Task: estimate the DFT-r2SCAN result for a Na-on-Ti substitution in tetragonal Ti2N (#136).
Answer: atomic magnetic moment of sodium 0 Bohr magnetons, relaxation volume 4.3 Å3 and shortest sodium-nitrogen distance 2.15 angstrom